## CuMg4O5 (space group C2/m, #12)
HSE06 results
calculated smallest direct band-gap energy Eg,dir: 3.68 eV

## TlVBr2F (space group P4/mmm, #123)
HSE06 results
calculated smallest direct band-gap energy Eg,dir: 2.06 eV
calculated band gap with SOC: 1.75 eV

## MgCoSi2O6 (space group C2/c)
HSE06 results
calculated smallest direct band-gap energy Eg,dir: 4.53 eV

## Ca2HfSnN4 (space group P2/m, #10)
HSE06 results
calculated smallest direct band-gap energy Eg,dir: 2.41 eV
calculated band gap with SOC: 2.22 eV
calculated minimum direct band gap with spin-orbit coupling: 2.37 eV

## PbCo2(HPO4)(PO4)(OH)·H2O (space group P21/m)
HSE06 results
calculated smallest direct band-gap energy Eg,dir: 4.78 eV
calculated band gap with SOC: 4.75 eV

## Ba2YAmO6 (space group Fm-3m, #225)
HSE06 results
calculated smallest direct band-gap energy Eg,dir: 3.36 eV

## sodium pentafluorotellurate(IV) (space group Pnma, #62)
HSE06 results
calculated smallest direct band-gap energy Eg,dir: 6.91 eV
calculated band gap with SOC: 6.80 eV
calculated minimum direct band gap with spin-orbit coupling: 6.80 eV

## KNa2LiBr4 (space group Cmcm)
HSE06 results
calculated smallest direct band-gap energy Eg,dir: 5.51 eV
calculated band gap with SOC: 5.37 eV
calculated minimum direct band gap with spin-orbit coupling: 5.37 eV

## Li4PbMnO6 (space group C2, #5)
HSE06 results
calculated smallest direct band-gap energy Eg,dir: 4.10 eV
calculated band gap with SOC: 3.90 eV

## NaLa2IrO6 (space group P21/c)
HSE06 results
calculated smallest direct band-gap energy Eg,dir: 1.67 eV

## Mg2CdAs2 (space group P3m1, #156)
r²SCAN results
calculated smallest direct band-gap energy Eg,dir: 0.89 eV

## RhRuF6 (space group R-3, #148)
HSE06 results
calculated smallest direct band-gap energy Eg,dir: 2.65 eV